| compound | symmetry | system | method | remark | result |
|---|---|---|---|---|---|
| rhombohedral lithium metaniobate | R3c | LiNbO₃ structure, under uniaxial compressive stress along [101̄0] | DFT-r2SCAN | not checked against measurements; in r2SCAN an instability sets in before the peak; the crystal gives way abruptly | ideal compressive strength (first peak of the true stress) 51.5 GPa; engineering compressive strain at the peak stress 22 % |
| wurtzite ZnO doped with 25% Ca on the cation sites | - | (0001)-oriented film at +1% biaxial strain, single Zn₃₆Ca₁₂O₄₈ special quasirandom structure | r2SCAN+rVV10 | not checked against measurements | electromechanical coupling kt² 22.0 % |
| pristine Pt(111) | - | reaction MoO2Br2 → MoO2Br* + Br*, surface cell area 1.07 nm² | r2SCAN+rVV10 | not checked against measurements; its electronic state is in doubt | reaction energy (from the separated reactants to the adsorbed products) -2.46 eV |
| the reaction CHCO* → CHC* + O* on Rh(111) | - | - | optB88-vdW//rev-vdW-DF2 | the same calculation in rev-vdW-DF2 missed its lab check | activation barrier from the adsorbed reactant 1.88 eV |
| amorphous In-Ga-Zn-O (In:Ga:Zn = 5:1:3) | - | Ga atom (bonded to 4 O; 3.78 Å from the defect) at an O vacancy holding one H (charge +1; as H on metal; the missing O was bonded to 3 In and 1 Zn; nearest metals Zn at 1.8 Å, In at 2.2 Å, In at 2.3 Å, In at 2.5 Å and In at 3.6 Å) | DFT-r2SCAN | such values missed their lab check; a learned potential made the glass | quadrupole coupling C_Q of ⁷¹Ga 14.9 MHz; field-gradient asymmetry η 0.60 |
| *MoCl₄ + *Al → *MoCl₃ + *AlCl on Mo(321) | - | - | harmonic transition-state theory on r2SCAN+rVV10//rev-vdW-DF2 | the same calculation in rev-vdW-DF2 missed its lab check on barriers; the barrier may be too low, as DFT didn't follow the whole path; a reactant or product has no intact minimum | log10 of the forward rate constant in s⁻¹ (200 °C, per site at unit coverages) 3.7; log10 of the forward rate constant in s⁻¹ (300 °C, per site at unit coverages) 5.3; log10 of the forward rate constant in s⁻¹ (400 °C, per site at unit coverages) 6.4 |
| low-density a-InGaZnO₄ (ρ = 5.53 g/cm³) | - | Ga atom (bonded to 4 O; 3.64 Å from the defect) at interstitial H (charge -1; as H on metal; nearest metals Zn at 1.7 Å, In at 1.9 Å, Ga at 3.1 Å, Ga at 3.4 Å and Zn at 3.4 Å) | DFT-r2SCAN | such values missed their lab check; a learned potential made the glass; usually not the lowest form at this charge | quadrupole coupling C_Q of ⁷¹Ga 15.2 MHz; field-gradient asymmetry η 0.35 |
| breakdown of CH₃C(O)₂CHC(CH₃)O already adsorbed on ruthenium (0001) into CH₃C(CH)O* and CH₃C(O)O* | - | - | harmonic transition-state theory on optB88-vdW//rev-vdW-DF2 | the same calculation in rev-vdW-DF2 missed its lab check on barriers | log10 of the forward rate constant in s⁻¹ (200 °C) 10.6; log10 of the forward rate constant in s⁻¹ (300 °C) 11.2; log10 of the forward rate constant in s⁻¹ (400 °C) 11.6; log10 of the backward rate constant in s⁻¹ (300 °C, per site at unit coverages) -1.7 |